formula; system; method; remark; electronic reaction energy [eV]; reaction free energy with each gas at 1 bar (200 °C) [eV]; reaction free energy with each gas at 1 bar (300 °C) [eV]; reaction free energy with each gas at 1 bar (400 °C) [eV]
reaction 2 Cu(P(CH3)3)(acac)(g) → Cu(s) + Cu(acac)2(g) + 2 P(CH3)3(g); acac: acetylacetonate; RPBE//rev-vdW-DF2; this method missed its lab check, putting depositions too far uphill; 0.63; 0.02; -0.09; -0.19